Sn$_{17}$Ca$_{15}$O$_{48}$ (space group R3, rhombohedral) was studied in B3LYP, where its density ρ equals 5.10 g/cm^3. Within DFT-r2SCAN, a (310)-oriented surface of MoTa$_4$C$_5$ (space group I4/m, tetragonal) is found to have an adsorption energy of intact H$_2$O (r²SCAN) of -0.65 eV. A F interstitial in cubic double perovskite TaAlSr$_2$O$_6$ was studied in the study of a defect (r²SCAN, against HSE06's band edges), where its defect formation energy (DFE) with E$_F$ at the center of the band gap, under defect-favoring growth conditions equals 3.16 eV and its F_i formation energy (E$_F$ at midgap, elemental F reference) equals -0.21 eV. Within DFT-HSE06, Zr$_2$ThN$_4$ (space group Pnma, orthorhombic) is found to have a computed direct band gap of 1.19 eV and a density ρ of 8.40 g/cm^3. Within DFT-r2SCAN, SnTa$_6$C$_5$ (space group P6$_3$/mmc, hexagonal) is found to have a density ρ of 13.91 g/cm^3, a cohesive energy of 8.01 eV per atom and an electronic density of states at the Fermi level N(E$_F$) of 0.386 per eV per atom. Within DFT-HSE06, Cu$_3$V$_3$Li (space group Cmmm, orthorhombic) is found to have a computed band gap of 0.0 eV. TaSbO$_4$F$_2$ (space group P3$_2$, trigonal) was studied in DFT-r2SCAN, where its magnetic moment per atom equals 0.0 μB/atom. SnZn$_2$GeP$_4$ (space group I$\bar{4}$, tetragonal) was studied in G0W0@r²SCAN (with r²SCAN's spin-orbit coupling added), where its computed spin-orbit-corrected G0W0 minimum direct gap equals 1.98 eV and its computed energy difference between the lowest direct and fundamental quasiparticle gaps (G₀W₀ including spin–orbit coupling) equals 0.07 eV. Bi$_2$Ba$_7$KSbTe$_3$ (space group P1, triclinic) was studied in DFT-HSE06, where its computed band gap equals 1.6 eV. A (10$\bar{1}$)-oriented surface of HfIn$_7$Ge$_7$BO$_{28}$ (space group P1, triclinic) was studied in DFT-r2SCAN, where its surface energy γ equals 1.1 J/m². Within DFT-r2SCAN, Os$_8$Ti$_5$Ge$_3$ (space group Pm$\bar{3}$m, cubic) (remark: without spin-orbit coupling) is found to have a computed band gap of 0.1 eV. Within DFT-r2SCAN, a (0001)-oriented surface of Al$_2$HfSc$_2$C$_4$ (space group R$\bar{3}$m, rhombohedral) (remark: on (0001), C next to Al, H to C) is found to have a r²SCAN co-adsorption energy of adjacent CH$_4$ fragments of 0.04 eV.